| Formula | Symmetry | Case | Theory | Remark | Result |
|---|---|---|---|---|---|
| S₂Sn | P3̄m1 | 1T polytype, in tension along [10-10], other stresses relaxed | r2SCAN+rVV10 | - | lowest phonon frequency at 10% tensile strain (small-supercell wavevectors, translational modes excluded, negative if imaginary) 1.48 THz; lowest phonon frequency at 12.5% tensile strain (small-supercell wavevectors, translational modes excluded, negative if imaginary) -0.22 THz |
| amorphous oxide of Ga and Zn in the atomic ratio 5:1 | - | O atom (neighbours Ga at 1.86 Å (which has 4 O), Ga at 1.90 Å (4 O), Ga at 1.94 Å (3 O); 2.88 Å from the defect) at an O vacancy with one H 2.2 Å away (charge -1; as H on metal; the missing O was bonded to 2 Ga and 1 Zn; the metals nearest to the vacant site are Ga at 1.6 Å, Ga at 1.7 Å, Zn at 2.4 Å, Ga at 3.0 Å and Ga at 3.1 Å) | r2SCAN | such values missed their lab check; a learned potential made the glass; metals trap two of the electrons | electric quadrupole coupling constant C_Q of the O-17 nucleus 5.52 MHz; electric field gradient asymmetry parameter 0.44 |
| aqueous-phase F⁻ attack that cleaves the Si–N bond of the SiN_x model cluster Si(OH)₃-NH₂ | - | 6 further explicit waters, etchant at 1 mol/L, associative path | ωB97M-V/C-PCM//B3LYP-D4 | this method missed its lab check; the change with temperature is unreliable; ωB97M-V's Si-N barriers are far below those from measured etch rates | log10 k (Eyring, per bond, k in s⁻¹, 80 °C, 1 M etchant) 4.9 |
| amorphous multicomponent oxide with In, Ga and Zn cations in a mole ratio of 3:2:1 | - | O atom (bonded to 2 In and 1 Zn at 1.90 to 2.10 Å), defect-free, quenched sample 6 | r2SCAN with semicore states | such values missed their lab check; a learned potential made the glass | electric quadrupole coupling constant C_Q of the O-17 nucleus 4.48 MHz |
| H/Si(111) | - | reaction Si3H8(g) + H* → Si2H5* + SiH4(g) (exchange with a surface group; the molecule's Si atom gives one of its own H atoms to the leaving group, and takes the surface's) at a surface Si atom, 1.15 nm² cell | transition-state theory on HSE06-D3(BJ)//r2SCAN+rVV10 with a CCSD(T) cluster correction | not checked against measurements | lg(r/s⁻¹) per vacant site for reaction from the gas phase at 400 °C and 1 Torr -9.3; lg(r/s⁻¹) per vacant site for reaction from the gas phase at 600 °C and 1 Torr -6.7; lg(r/s⁻¹) per vacant site for reaction from the gas phase at 800 °C and 1 Torr -5.1; lg(r/s⁻¹) per vacant site for reaction from the gas phase at 1000 °C and 1 Torr -4.0; log10 of the first-order rate constant in s⁻¹ for barrier crossing from the adsorbed state at 400 °C -1.2; log10 of the first-order rate constant in s⁻¹ for barrier crossing from the adsorbed state at 600 °C 1.8 |
| cyclo[CH(SiH₃)CHCHCHCH]* -> (Cp)* + SiH₃* on Si-terminated Mo₅Si₃(110) | - | - | rev-vdW-DF2 | it probably has a faster way to split | stretched Si-C bond length in the TS geometry (bond breaking) 2.87 Å; transition-state imaginary-mode wavenumber with immobile slab atoms, sign dropped 177 cm^-1; net adsorbate charge at the transition state from Bader analysis -1.39 e; zero-point energy correction to the forward activation energy -0.08 eV |
| w-AlN | - | hafnium substitutional on aluminum neighboring a titanium substitutional on aluminum (Hf_Al–Ti_Al), charge +1, spin 1/2, about Cs symmetry, nucleus: Al with 4 N at 1.88 to 1.93 Å, 2.99 Å from the atom with the most spin | HSE06 | the isotropic part lacks core polarization | aluminum-27 A-tensor principal value closest to zero 21.7 MHz; intermediate-magnitude principal component of A(²⁷Al) 22.5 MHz; aluminum-27 A-tensor principal value with the largest magnitude 25.4 MHz |
| amorphous form of InGaZnO₄ | - | In atom (neighbours O at 2.09, 2.11, 2.12, 2.25 and 2.28 Å; nearest metal Zn at 3.06 Å; 4.1 Å from the defect) at an O vacancy holding one H (charge 0; as H on metal; the missing O was bonded to 1 In, 1 Ga and 2 Zn; nearest metals Ga at 2.0 Å, Zn at 2.2 Å, In at 2.3 Å, Zn at 2.4 Å and In at 3.5 Å) | LAK on r2SCAN geometries | not checked against measurements; a learned potential made the glass; it may ionize in a larger cell; the isotropic part lacks core polarization; this form is never the stable one in HSE06 | isotropic hyperfine constant A_iso of ¹¹⁵In 169 MHz; A_min(¹¹⁵In) (hyperfine principal value of smallest magnitude) 165 MHz; ¹¹⁵In hyperfine interaction along the principal axis of second-strongest coupling 165 MHz; largest-magnitude eigenvalue of the In-115 hyperfine matrix 176 MHz |